r²SCAN on r²SCAN+rVV10 geometries predicts that a free-standing (110) slab of tetragonal (P42/nmc) Hf$_{0.5}$Zr$_{0.5}$O$_2$ with 2 cation layers (hkl referred to a 3.6×3.6×5.2 Å cell, Hf/Zr alternating planes, in-plane cell optimized but areas taken as cut, clean surfaces) (remark: not checked against measurements) has an E(parent bulk) − E(monoclinic P21/c bulk) of 114.1 meV per cation.

LDA on r²SCAN+rVV10 geometries gives a freestanding (101)-oriented ZrO$_2$ thin film 5 cation layers thick, cut from the ferroelectric orthorhombic Pca2_1 phase (polar axis along c, clean surfaces) (remark: not checked against measurements) an E(parent bulk) − E(monoclinic P21/c bulk) of 40.1 meV per cation.

HSE06 on r²SCAN+rVV10 geometries gives a free-standing (110) film of 2 cation layers cut from tetragonal (P42/nmc) HfO2 (indexed on a 3.6 × 3.6 × 5.2 Å cell, in-plane lattice relaxed, with areas as cut, bare) (remark: not checked against measurements) an E(parent bulk) − E(monoclinic P21/c bulk) of 154.7 meV per cation.